Calculated properties

With rev-vdW-DF2, we obtain for interstitial F in the subsurface of Si-terminated PtSi(011) (axes b < a < c, weakest-bound F of an adlayer of 5.1 atoms/nm² (4 per cell) moved into its most stable site no more than 2.37 Å below the surface, other F atoms left on the surface) a largest displacement of a host atom (in the cell, from all its F atoms together) of 1.02 Å and a strain energy of the host lattice (in the cell, from all its F atoms together) of 1.48 eV.
With r²SCAN+rVV10, we obtain for perovskite SrZrO3 with 1 Zn for Zr and 2 Ta for Zr in 8 formula units (lowest arrangement found, stress-free, space group P-1) (remark: not checked against measurements) a mean bond length of Sr of 2.688 Å, a shortest bond of Sr of 2.511 Å, an effective coordination number of Sr of 8.4, a largest displacement of Sr from its ideal site of 0.26 Å, a mean bond length of Zn of 2.109 Å and a shortest bond of Zn of 2.039 Å.
With HSE06 (partly with r²SCAN force constants) + T-matrix, we obtain for a cadmium atom occupying a zinc lattice site in O1 Zn1 (charge-neutral) (remark: not checked against measurements) a lowest resonant phonon-scattering frequency (sharp or broad, from the scattering phase shifts) of 2.4 THz.
With harmonic transition-state theory on optB88-vdW//rev-vdW-DF2, we obtain for the reaction Si3H8* → SiH3SiH2SiH2* + H* on Si-terminated tetragonal WSi2(112) precovered with 9.6 CO per nm² (cell cross-section 1.24 nm^2) (remark: the same calculation in rev-vdW-DF2 missed its lab check on clean surfaces' barriers; the surface itself rearranges; the layer rearranges into a lower form than its reference; the layer has a lower arrangement that the search missed; counts from the reactant's rearranged layer; the top may be too high, as its layer is in a higher form than the reactant's; the search may have missed a lower arrangement of the layer; may include a further rebuilding of the surface; the layer is metastable; only an estimate, as no saddle converged) a log10 of the forward rate constant in s⁻¹ (200 °C) of -2.9, a log10 of the forward rate constant in s⁻¹ (300 °C) of -0.2 and a log10 of the forward rate constant in s⁻¹ (400 °C) of 1.5.
Calculations on Al3 Ni2 in P-3m1 (D5_13, shear on the (10-11) plane in the [-12-10] direction, remaining stresses relaxed to zero) with r2SCAN meta-GGA (remark: the indices depend on the axes' setting, which may be turned 180° about c from the usual one) yield a volume change (at 1.4% shear strain) of 0.0 %, a volume change (at 3.5% shear strain) of 0.1 %, a volume change (at 7% shear strain) of 0.2 %, a volume change (at 10.5% shear strain) of 0.5 %, a volume change (at 14% shear strain) of 0.9 % and a volume change (at 17.5% shear strain) of 1.4 %.
Calculations on an O atom (neighbours Ga at 1.85 Å (which has 4 O), In at 2.10 Å (5 O), In at 2.18 Å (6 O); 3.98 Å from the defect) at an O vacancy (charge +2; the missing O was bonded to 3 Ga; nearest metals Ga at 2.0 Å, Ga at 2.2 Å, Ga at 2.3 Å, Ga at 3.2 Å and In at 3.5 Å) in amorphous InGaO_x (In/Ga = 1/1) (1 eV line broadening, absolute energy scale set by the measured peak of ZnO) with r²SCAN with a full core hole (remark: not checked against measurements; a learned potential made the glass) yield a peak cross-section of the O K-edge absorption (1st of 3 peaks) of 0.96 Mb, a peak cross-section of the O K-edge absorption (2nd of 3 peaks) of 0.88 Mb and a peak cross-section of the O K-edge absorption (3rd of 3 peaks) of 0.45 Mb.
Calculations on an antiparallel bilayer of CdI2-type ZnI2 midway between AbC AcB and AbC BaC stacking (site order: bottom to top, uppercase = anion) with rev-vdW-DF2 (remark: not checked against measurements; sensitive to the choice of valence shells) yield an energy relative to AbC AcB stacking of 15.51 meV per unit cell and an interlayer spacing between the facing atomic planes of 3.618 Å.
With HISS, we obtain for a Si•(Si₂Ge) dangling bond near the SiO2/Si0.5Ge0.5(001) interface with the Si0.5Ge0.5 held to the Si in-plane lattice (0.8 Å into the Si0.5Ge0.5 from interface 2, total charge +1, reaction: Si-H + H in a bond of the channel → bare Si + H2) (remark: one path at one site in one model; the H2 is bound to the site; the reactants have a lower arrangement; the same calculation in HSE06 missed its lab check) an energy of the initial state relative to the neutral dangling bond alone, H2 in the gas and a hole at the valence edge of Si0.5Ge0.5 of -0.10 eV.
With LC-ωPBE-D3(BJ)/SMD//B3LYP-D4, we obtain for the aqueous cleavage of the Si-C bond of SiF3-CH2SiH3 (a cluster model of SiC or SiCO) by OH⁻ with N(CH3)4⁺ (associative reaction path, 1 M etchant as a preformed complex, 3 added explicit waters) (remark: this method missed its lab check; the change with temperature is unreliable) a log10 of the Eyring rate per bond in s⁻¹ (80 °C, 1 mol/L of preassociated etchant) of -8.3.
Calculations on a sodium interstitial in diamond (C) (defect charge of -1) with GGA-PBEsol (remark: from a small supercell, whose images affect the defect strongly) yield a distance from Na to C (the 2 nearest C) of 1.73 Å, a stretching force constant between Na and C (the 2 nearest C) of 27.5 eV/Å², a distance from Na to C (the 3rd to 4th nearest C) of 1.80 Å, a stretching force constant between Na and C (the 3rd to 4th nearest C) of 20.2 eV/Å², a distance from Na to C (the 5th nearest C) of 1.85 Å and a stretching force constant between Na and C (the 5th nearest C) of 20.8 eV/Å².
Calculations on the sulfur-silicon pair (S_O–Si_Hf) in baddeleyite-type HfO2 (charge +1, spin 1/2, on the O site with 4 Hf at a mean 2.20 Å, about C1 symmetry, nucleus: Hf with 6 O at 1.99 to 2.22 Å and 1 S at 2.57 Å, 2.57 Å from the atom with the most spin) with HSE06 hybrid DFT (remark: this charge is never the stable one; the isotropic part lacks core polarization) yield a principal ¹⁷⁷Hf hyperfine value (smallest in size) of -0.47 MHz, a principal ¹⁷⁷Hf hyperfine value (middle in size) of 0.54 MHz and a principal ¹⁷⁷Hf hyperfine value (largest in size) of 12.8 MHz.
Calculations on a C atom (in a molecule with no bond to the surface; bonded to 3 H and C; one of 3 alike) of intact adsorbed Sb(OEt)3 on α-cristobalite SiO2(101) surface with 4.9 single silanol groups per nm² (adsorbed at a surface density of 0.61 × 10¹⁴ per cm²) with r²SCAN on r²SCAN+rVV10 geometries yield a Bader charge of C (ground state) of 0.06 e and a range of the initial-state C 1s shifts over the like atoms (highest less lowest) of 0.17 eV.
With RPBE on rescaled r²SCAN geometries, we obtain for a free-standing 1.07 nm thick (10-11) film of VSi2 in P6222 (23 atomic layers, both faces Si-terminated and cut 0.60 Å above the next Si layer) (remark: functionals differ widely on its moments) a density of states at the Fermi level of 0.699 states/(eV atom).
With r²SCAN+rVV10, we obtain for the band of the Si-Si stretch of SiH3 bonded to Si (mixed with the motion of the slab's own bonds; one mode per cell) at the reacting site after the step Si2H6(g) → SiH3* + SiH3* (at two bonded surface atoms (bare Si and bare Ge)) on otherwise hydrogen-terminated Si(110) surface (supercell cross-section 1.3 nm²) (remark: the product may have lower forms) a mean length of the stretching bonds of 2.358 Å and a Cartesian force constant between the bond's two atoms (along the bond) of 8.4 eV/Å².
With ωB97M-V//ωB97X-D3(BJ), we obtain for the gas-phase dissociation V(SiMe3)Cl3⁺ (rearranged) → V(SiMe3)Cl2 + Cl⁺ (remark: not checked against measurements) a dissociation energy at 0 K of 10.02 eV.
With rev-vdW-DF2, we obtain for AlH3(N(CH3)3) adsorbed on Al/Ni-terminated NiAl(110) precovered with 3.0 Me-amd per nm² (1.64 nm² cell, Me-amd: N,N'-dimethylacetamidinate) a net Bader charge on the adsorbate of 0.01 e, a work function change on adsorption of 0.03 eV and a highest harmonic wavenumber of the adsorbate of 3051 cm-1.
With binary-encounter-Bethe (BEB) theory on G0W0 levels//ωB97X-D3(BJ), we obtain for gaseous MoCp(CO)2(NO) (name: dicarbonyl(cyclopentadienyl)(nitrosyl)molybdenum) (remark: not checked against measurements) a total electron-impact ionization cross section at 50 eV of 24.8 Å², a total electron-impact ionization cross section at 70 eV of 26.6 Å², a total electron-impact ionization cross section at 100 eV of 26.3 Å², a total electron-impact ionization cross section at 200 eV of 21.4 Å², a total electron-impact ionization cross section at 500 eV of 12.9 Å² and a total electron-impact ionization cross section at 1000 eV of 7.89 Å².
With RPBE on r²SCAN geometries, we obtain for iridium diffusion by exchange with a vacancy in Co1 Si2 in Fm-3m (begun from Ir on an Si site and an Si vacancy, lowest pair configuration with Ir relocated to an Co site) (remark: not checked against measurements; an upper bound; a lower path may be missing; activation energies built on it missed their lab check) a migration barrier (in all three dimensions) of 2.11 eV and a top of the highest hop in which the guest moves (above the lowest guest-vacancy pair) of 1.02 eV.
Calculations on an atom of hydrogen bound to the silicon-terminated (110) face of Mo3Si already covered with 17.7 molybdenum atoms per square nanometer (cell cross-section 1.35 nm^2) with r²SCAN+rVV10//rev-vdW-DF2 (remark: the same calculation in rev-vdW-DF2 missed its lab check on clean surfaces) yield a formation energy (against H2(g)) of -1.18 eV and a change in adsorption energy from the clean surface (positive if weaker) of -1.04 eV.
Calculations on the reaction Ir(hfac)(CO)2(g) + 1/2 SiH4(g) → Ir(s) + 1/2 SiH3OC(CF3)(CHC(CF3)(O))(g) + 1/2 Hhfac(g) + 2 CO(g) (Hhfac: hexafluoroacetylacetone (enol), hfac: hexafluoroacetylacetonate) with ωB97M-V with measured sublimation enthalpies (remark: this method missed its lab check) yield a reaction enthalpy at 298 K of 0.26 eV.
With transition-state theory on RPBE//r²SCAN+rVV10, we obtain for the reaction H(g) + CH3* → CH2* + H2(g) (abstraction by a radical) at a surface Si atom on 4H-SiC(0001) with all other sites capped by H (H* on an Si next to the site, 0.98 nm² cell) (remark: r2SCAN+rVV10 missed its lab check on barriers) a log10 of the rate of crossing the barrier in s⁻¹ (from the gas at 1 Torr, per free site, 1100 °C) of 4.0, a log10 of the rate of crossing the barrier in s⁻¹ (from the gas at 1 Torr, per free site, 1350 °C) of 4.2 and a log10 of the rate of crossing the barrier in s⁻¹ (from the gas at 1 Torr, per free site, 1600 °C) of 4.4.
Calculations on the calcium-copper pair (Ca_Al–Cu_i) in sapphire (Al2O3) (charge +2, spin 1, about C1 symmetry, nucleus: O with 4 Al at 1.90 to 2.14 Å and 1 Cu at 1.92 Å, 1.92 Å from the atom with the most spin) with r²SCAN on HSE06 geometries (remark: in a test radical the isotropic part was over 25% off the all-electron value) yield an isotropic ¹⁷O hyperfine coupling a of -21.7 MHz and an axial ¹⁷O hyperfine coupling b (A∥ = a + 2b) of -14.4 MHz.
With r²SCAN+rVV10, we obtain for the reaction Hf-O + H2O → Hf-OH + H-O of one molecule with one Hf-O bond in La2Hf2O7 in the amorphous state (final (product) state at a representative Hf–O bond (2.27 Å), attacked Hf environment 6 O, leaving O environment 2 Hf + 2 La at 90°, 97° and 171° to the bond) (remark: a learned potential made the glass; other bonds change too; the molecule falls apart with no barrier) a distance from the attacked Hf to the leaving O of 3.09 Å, a distance from the attacked Hf to the molecule's O of 2.22 Å, a distance from the molecule's O to the transferred H of 2.26 Å and a distance from the leaving O to the transferred H of 1.01 Å.
Calculations on Co impurity at the coincidence-matched Mo(110)/bilayer-graphene heterointerface (solute coverage of one atom per 1.12 nm², surface unit cells matched 16:22, relative rotation 6.2°, -0.1% and -2.6% strain on graphene) with RPBE+D4 (remark: not checked against measurements; an idealized interface, with no sites tried inside the graphene; its dispersion energy is unsure; its electronic state is unsure) yield a segregation energy from a substitutional site in bulk Mo (negative if bound) (most stable site) of -0.53 eV.